First-principles data

Within r²SCAN, the O vacancy in alpha-Al2O3 (space group No. 167) (charge state +2) (remark: a lower structure may have been missed; this charge state may not be the stable one) is found to have a vacancy–Al distance (4 nearest Al atoms) of 2.14 Å.
Within HSE06 on r²SCAN geometries, an O atom (bonded to 1 In, 1 Ga and 1 Zn; 1.61 Å from the defect) at interstitial H (charge -1; as a hydroxyl; nearest metals Ga at 2.5 Å, In at 2.5 Å, In at 2.6 Å, In at 2.7 Å and Zn at 2.8 Å) in amorphous mixed oxide of indium, gallium and zinc in the atomic proportions 1:1:4 (remark: such values missed their lab check; a learned potential made the glass; it may ionize in a larger cell; metals trap two of the electrons, and in HSE06 such forms are almost never as stable as charge +1; includes a lasting rearrangement of the glass) is found to have a ¹⁷O quadrupolar coupling constant C_Q of 2.67 MHz.
The 12 non-hydroxyl O atoms (those within 4 Å of the defect) at interstitial H (charge -1; as a hydroxyl; nearest metals Zn at 2.4 Å, In at 2.6 Å, In at 3.0 Å, Ga at 3.2 Å and Ga at 3.2 Å) in underdense amorphous InGaZnO4 of density 5.24 g/cm³ was studied in r²SCAN (remark: not checked against measurements; a learned potential made the glass; metals trap two of the electrons, and in HSE06 such forms are almost never as stable as charge +1; includes a lasting rearrangement of the glass; without the cell's charged background, about 0.2 eV higher per unit of positive charge), where its average initial-state O 1s BE shift vs. the same atoms in the defect-free cell equals -0.03 eV.
gaseous WHF3 (name: trifluorohydridotungsten) was studied in B2GP-PLYP-D3(BJ)//ωB97X-D3(BJ) (remark: the singlet is spin-contaminated, so the true gap is probably about twice this), where its relative electronic energy of the singlet (triplet = 0) equals 0.39 eV.
the reaction Pt(CH3)2(cod)* → Pt(CH3)(cod)* + CH3* on Si-terminated PtSi(011) (axes b < a < c) (cod: 1,5-cyclooctadiene) was studied in optB88-vdW//rev-vdW-DF2 (remark: the same calculation in rev-vdW-DF2 missed its lab check; it probably has a faster way to split; DFT didn't follow the whole path), where its forward barrier Ea,fwd, referenced to the adsorbed reactant equals 0.44 eV and its transition-state level on the energy profile, with the gas-phase reactant as zero equals -1.69 eV.
Within B3LYP-D4/C-PCM, the second transition state in the aqueous cleavage of the Si-N bond of SiF-NH at a corner of the cage Si4(NH)6, whose other corners bear H (a cluster model of silicon nitride) by HF (3 further explicit waters, etchant at 1 mol/L, associative path; at this point: Si-N breaks) is found to have an interatomic distance r(Si-N) for the bond to the departing group of 2.479 Å and an imaginary-mode frequency νi (magnitude) of 138 cm^-1.
the gas-phase reaction WOI2 → WI2 + O was studied in a collision-limit estimate on PBE0-D3(BJ) with Lindemann falloff (remark: not checked against measurements), where its upper-limit log10 k (k in s⁻¹) at 300 °C with 100 Pa of N2 as bath gas equals -49.9.
the aqueous conversion of [Cu(C2H3O2)(H2O)5]⁺ (octahedral, doublet, ligand bound by 1 carboxyl O) to [Cu(C2H3O2)(H2O)4]⁺ (square pyramidal, doublet, ligand bound by 1 carboxyl O) (balanced by liquid water; ligand, in any protonation state: acetate) was studied in LC-ωPBE-D3(BJ)/SMD//B3LYP-D4 with no outer waters (remark: not checked against measurements), where its ΔG⦵ at 25 °C equals -5.4 kJ mol⁻¹.
h-BN-like bulk AlN (layers kept flat) with 6.25% of the cations replaced by Be and 2.08% of the N atoms removed for charge compensation (no applied stress, one SQS realization with cell contents Al45Be3N47) was studied in DFT-LDA (remark: not checked against measurements), where its lattice parameter a equals 3.263 Å and its unit-cell parameter c equals 4.104 Å.
MoCl5 adsorbed on a full inhibitor layer of benzotriazole (bound by benzotriazole → C6H5N3*; 2.0 per nm²), less one molecule per cell, on clean W(110) (surface cell area 1.48 nm²) was studied in transition-state theory on optB88-vdW//r²SCAN+rVV10 (remark: not checked against measurements; with estimated vibrations), where its Arrhenius desorption activation energy of the intact molecule at 400 °C equals 6.05 eV, its decadic logarithm of the molecular desorption rate constant in s⁻¹ at 250 °C equals -39.7, its decadic logarithm of the molecular desorption rate constant in s⁻¹ at 400 °C equals -26.7 and its decadic logarithm of the molecular desorption rate constant in s⁻¹ at 550 °C equals -18.4.
Within r²SCAN+rVV10 on rev-vdW-DF2 geometries, an ordered monolayer of the aminosilane C22H49NSi (O-H* + R-SiMe2(NMe2) → O-SiMe2R* + HNMe2, R = octadecyl) on β-Si3N4(0001) surface with 6.0 OH/nm² and 6.0 NH/nm² (areal density 2 nm⁻², 1-molecule supercell) (remark: this kind of calculation missed its lab check; such changes were mostly too negative) is found to have a vacuum level shift ΔE_vac on coating, excluding band bending of -1.05 eV.
In on the Hf site (In_Hf) in monoclinic HfO2 (space group No. 14) (charge +1, spin 1, about C1 symmetry, nucleus: O with 3 Hf at 2.10 to 2.15 Å and 1 O at 2.32 Å, 5.04 Å from the atom with the most spin) was studied in PBEsol on HSE06 geometries (remark: a lower, rearranged state exists), where its ¹⁷O isotropic hyperfine coupling constant equals -15.6 MHz, its axial component of the ¹⁷O hyperfine tensor, (A∥ − A_iso)/2 equals -24.2 MHz, its oxygen-17 quadrupole coupling constant (QCC) equals -4.61 MHz and its spin density integrated over the atom's Voronoi cell equals 0.314 electrons.
A Ga atom (bonded to 4 O at 1.83 to 1.89 Å) in amorphous mixed oxide of indium, gallium and zinc in the atomic proportions 3:1:2 (defect-free, melt-quenched sample 6) was studied in HSE06 on r²SCAN geometries (remark: such values missed their lab check; a learned potential made the glass), where its ⁷¹Ga quadrupole coupling constant (C_Q) equals 19.0 MHz.
N on O's site in amorphous In-Ga oxide (In:Ga = 3:1) (at an O site originally bonded to In at 2.14 Å, In at 2.19 Å, In at 2.28 Å) was studied in HSE (remark: a learned potential made the glass; not checked against measurements, and a related check on crystals missed; one site in one model), where its ΔE for filling V_O with ½N2 (q = 0 → -1, EF = E_CBM, negative if favorable) equals 0.94 eV and its ΔE for filling V_O with ½N2 (q = +2 → -1, EF = E_CBM, negative if favorable) equals 1.25 eV.
Within r²SCAN-D4/SMD//B3LYP-D4 with 12 explicit outer waters, the aqueous deprotonation with ligand loss [Ni(C2H7O7P2)(H2O)5]⁺ → [Ni(C2H6O7P2)(H2O)4] + H2O + H⁺ (ligand, in any protonation state: 1-hydroxyethane-1,1-diphosphonate) (remark: the same calculation in ωB97M-V/SMD missed its lab check; the method's mean absolute error on like measurements is 2.6 log units) is found to have an acid dissociation constant (pKa) at 25 °C of -2.4.
Within vdW-DF2, Ru(EtCp)2 adsorbed on bare β-Mo2N(001) (adsorbed without dissociation, 0.69/nm²) (remark: the same calculation in r2SCAN+rVV10 missed its lab check; partly dissociated, with a bond stretched by over 18%; the surface is metastable, as it has a lower form) is found to have an adsorption energy (negative if bound) of -0.78 eV.
Within binary-encounter-Bethe (BEB) theory on Hartree-Fock orbitals with an ωB97M-V threshold, gaseous CH3OO (name: methylperoxyl radical) (remark: not checked against measurements) is found to have a total electron-impact ionization cross section at 12 eV of 0.0473 Å², a total electron-impact ionization cross section at 15 eV of 0.257 Å², a total electron-impact ionization cross section at 20 eV of 1.05 Å², a total electron-impact ionization cross section at 30 eV of 2.75 Å², a total electron-impact ionization cross section at 50 eV of 4.54 Å² and a total electron-impact ionization cross section at 70 eV of 5.19 Å².
gaseous Al(CH3CH(CH3)O)(OSiH3)(CH3) was studied in ωB97X-D3(BJ), where its dipole moment equals 0.50 D.
A C atom (in C9H23HfN3; bonded to 3 H and C; one of 3 alike) of the adsorbed product of the step O-Hf(NEtMe)3* + H → O-Hf(NEtMe)2(NMeCHMe)* + H2 (earlier: Hf(NEtMe)4 binds at O-H and loses NEtMe as HNEtMe) on SiO2(101) (α-cristobalite, single SiOH: 4.9 nm⁻²) (adsorption density 0.61 nm⁻²) was studied in HSE06 ΔSCF on r²SCAN+rVV10 geometries (remark: not checked against measurements; the product may have lower forms), where its C 1s binding energy shift relative to C bonded to 3 H and one C in gas-phase Hf(NEtMe)4 equals -0.03 eV.
an isolated V⁰–Nb⁰ atom pair (lowest electronic state found, head-on collision, vs. center-of-mass energy) was studied in scalar-relativistic ωB97M-V (remark: not checked against measurements), where its turning-point distance for a collision energy of 1000 eV equals 0.581 Å and its turning-point distance for a collision energy of 3000 eV equals 0.4004 Å.
the encounter complex for gas-phase conversion of SiH3N(CH3)2 and AlCl3 into SiH2ClN(CH3)2 and AlHCl2 by ligand exchange (singlet spin state) was studied in ωB97X-D3(BJ), where its distance between the Al and H atoms that become bonded in the reaction equals 3.19 Å and its Mayer bond order of the Al–H bond formed in the reaction equals 0.00.
Within PW6B95-D3(BJ)//ωB97X-D3(BJ), the gas-phase reaction Ru(C2H5)Cp(CO)2 + Si(OH)(NH2)3 → Ru(OSi(NH2)3)Cp(CO)2 + C2H6 (second reactant: a molecular model of a silanol on nitride; surface modeled: silicon nitride) (remark: not checked against measurements) is found to have an enthalpy of activation at 298 K (singlet pathway, from separated reactants) of 196.5 kJ mol⁻¹.
Within HSE, H at an interstitial site (H_i) in ZnO (ground-state configuration in each charge state) (remark: not checked against measurements) is found to have a variation in defect formation energy with Fermi level at the top of the valence band, charge state +1, isotropic volume change of -1.5% of 126 meV, a variation in defect formation energy with Fermi level at the top of the valence band, charge state +1, isotropic volume change of +1.5% of -124 meV, a strain-induced shift in formation energy under -2% in-plane biaxial strain on (001), q = +1, EF = E_VBM of 186 meV, a strain-induced shift in formation energy under +2% in-plane biaxial strain on (001), q = +1, EF = E_VBM of -183 meV, a change in defect formation energy at -1% strain under uniaxial stress along [100], charge state +1, Fermi level at the VBM of 42 meV and a change in defect formation energy at +1% strain under uniaxial stress along [100], charge state +1, Fermi level at the VBM of -10 meV.
Within ωB97M-V//ωB97X-D3(BJ), gaseous ZrCpCl2 (name: dichloro(cyclopentadienyl)zirconium) (remark: a ground state's spin is unsure) is found to have a Zr 4d contribution to the orbital occupied by the extra electron at the optimized anion geometry of 71 %, a C 2p contribution to the orbital occupied by the extra electron at the optimized anion geometry of 15 %, a Cl 3p contribution to the orbital occupied by the extra electron at the optimized anion geometry of 8 %, a fraction of the relaxed anion's excess-electron orbital outside the occupied free-atom shells of 5 % and an RMS radius of the excess-electron orbital in the relaxed anion of 1.8 Å.
the gas-phase addition MoO2Br2 + BCl3 → MoO(BCl2O)Br2Cl was studied in r²SCAN-D4//ωB97X-D3(BJ) (remark: not checked against measurements), where its 298 K reaction enthalpy equals -50.0 kJ mol⁻¹.
rutile TiO2 with 2 In for Ti and 2 interstitial H in 8 formula units (lowest arrangement found, stress-free, space group Ima2, the ideal rutile cell's axes a ≤ b) was studied in r²SCAN+rVV10 (remark: this method missed its lab check; undoped rutile TiO2 comes out much too soft), where its wavenumber of the soft transverse optical phonon polarised along a equals 222 cm^-1, its soft phonon frequency for polarization along b equals 222 cm^-1, its soft-mode frequency ωs in the c direction equals 147 cm^-1, its soft-mode fraction of the ionic dielectric constant along a equals 0.59, its soft-mode share of the b-axis lattice permittivity equals 0.59 and its fractional soft-mode contribution to ε_ion along c equals 0.17.
CH3C(O)2CHC(CH2)O adsorbed on Ru(10-15) was studied in r²SCAN+rVV10//rev-vdW-DF2 (remark: the same calculation in rev-vdW-DF2 missed its lab check), where its E_form (ref. CH4(g), H2O(g), H2(g)) equals 3.21 eV.
Within rev-vdW-DF2, the atomic H adsorbate on the Ir(111) slab (least tightly bound of 9 adsorbed H per cell (15.5 per nm²), on its energetically most favorable site, with the others kept on the surface) is found to have a lowest of the three vibrational frequencies of H (host atoms fixed) of 459 cm^-1, a frequency ν of the second stiffest of the three localized H modes with the host held fixed of 563 cm^-1 and a vibrational wavenumber of H in the frozen host (highest of its three modes) of 2126 cm^-1.
the vapor-phase conversion of SiH2Cl2 and Al(C2H5)3 into SiHCl2CH2CH3 and AlH(C2H5)2 by exchange of ligands was studied in PBE0-D3(BJ)//ωB97X-D3(BJ) (remark: not checked against measurements), where its enthalpy of activation at 298 K (singlet pathway, from separated reactants) equals 37.4 kJ mol⁻¹.
Co substituting for Al at the (211) twin boundary in θ-CuAl2 (substituting for Al 0.6 Å from the boundary plane, one solute atom per 0.74 nm²) was studied in r²SCAN (remark: not checked against measurements), where its segregation energy relative to a substitutional site in bulk CuAl2 (negative = favorable segregation) equals -0.75 eV.
an O vacancy with added 2 F near the interface of SiO2 on the polar faces of GaN (0.7 Å into the amorphous SiO2 from interface 1, the Ga face, (0001), of GaN against SiO2) was studied in HISS (remark: one site in one model; shallow levels aren't counted), where its sole stable charge state within the GaN band gap equals 0.00 e.
Within CCSD(T)//ωB97X-D3(BJ), gas-phase dissociative attachment (e + CrO2(NH2)2 → NH2 + CrO2(NH2)⁻) (remark: not checked against measurements; some of this molecule's thresholds have a large triples correction; a structure keeps a stray imaginary mode) is found to have a minimum energy thermochemically required for the reaction at 0 K of 0.98 eV.